Formula & Case & Method & Remark & Ground-state IAO charge of O [e] \\
\hline
4H-SiC with a nitrided SiO$_2$ dielectric on its polar faces & O atom (bonded to 2 Si at 1.64 to 1.65 Å with an angle of 133°; 1.5 Å from the defect's centre; 0.9 Å into the amorphous SiO2 from the interface at the Si face (0001) of 4H-SiC) at an O vacancy with added H (charge -1; 1.6 Å into the amorphous SiO2 from the interface at the Si face (0001) of 4H-SiC) in a stack & HSE06 & one small model of the interface; a lower structure may be missing & -0.89 \\